Computed values

With DFT-PBEsol, we obtain for Co [P6$_{3}$/mmc, #194] (in tension along [0001], other stresses relaxed) (remark: past the first instability in PBEsol) a [2$\bar{1}$$\bar{1}$0] lateral strain at a longitudinal tensile strain of 12.5% of -1.9 %, a [2$\bar{1}$$\bar{1}$0] lateral strain at a longitudinal tensile strain of 15% of -2.2 %, a [2$\bar{1}$$\bar{1}$0] lateral strain at a longitudinal tensile strain of 17.5% of -2.4 %, a [2$\bar{1}$$\bar{1}$0] lateral strain at a longitudinal tensile strain of 20% of -2.7 %, a [2$\bar{1}$$\bar{1}$0] lateral strain at a longitudinal tensile strain of 22.5% of -2.9 % and a [2$\bar{1}$$\bar{1}$0] lateral strain at a longitudinal tensile strain of 25% of -3.1 %.

With LAK on r²SCAN geometries, we obtain for an O atom (bonded to 3 Ga; 2.87 Å from the defect) at an O vacancy with one H 3.0 Å away (charge -1; as H on metal; the missing O was bonded to 3 Ga; the metals nearest to the vacant site are Ga at 1.5 Å, Ga at 1.8 Å, Ga at 2.3 Å, Ga at 3.2 Å and Ga at 3.5 Å) in amorphous Ga$_{2}$O$_{3}$ (a-Ga$_{2}$O$_{3}$) (remark: such values missed their lab check; a learned potential made the glass; metals trap two of the electrons) an electric quadrupole coupling constant C_Q of the O-17 nucleus of 3.97 MHz.